First-principles data

Q: What does HSE06 give for In4N3P (P3m1) (remark: doubtful: it includes the strain energy of another functional's geometry)?
A: The formation enthalpy is 0.1 eV atom⁻¹.

Task: estimate the BEEF-vdW result for Cu2HgSiSeTe3 (Cm).
Answer: formation enthalpy -0.1 eV atom⁻¹

Q: What does r²SCAN give for CsGaCdBr6 (P312)?
A: The formation enthalpy is -1.3 eV atom⁻¹.

Q: What does PBEsol give for RbMgAsBr5Cl (P1)?
A: The formation enthalpy is -1.3 eV atom⁻¹.

Task: estimate the PBEsol result for Rh3Pt (Pm-3m).
Answer: formation enthalpy 0.0 eV atom⁻¹

Q: What does r²SCAN+rVV10 give for Mg8SeTe7 (P3m1)?
A: The formation enthalpy is -1.1 eV atom⁻¹.

Q: What does SevenNet-l3i5 (machine-learned potential) give for LiTiPdIn (F-43m)?
A: The formation enthalpy is -0.5 eV atom⁻¹.

Q: What does RPA@r²SCAN give for 2H delafossite AgAlO2?
A: The formation enthalpy is -2.2 eV atom⁻¹.

Q: What does PBEsol give for YAu (P63/mmc)?
A: The formation enthalpy is -0.7 eV atom⁻¹.

Task: estimate the SevenNet-l3i5 (machine-learned potential) result for KCuC2 (P4/mmm).
Answer: formation enthalpy 0.2 eV atom⁻¹

Q: What does LDA give for ZnAlAsS (R3m) (remark: doubtful: it includes the strain energy of another functional's geometry)?
A: The formation enthalpy is -0.7 eV atom⁻¹.

Task: estimate the PBEsol result for Sr5EuMg2Ag4 (I4/mmm).
Answer: formation enthalpy -0.2 eV atom⁻¹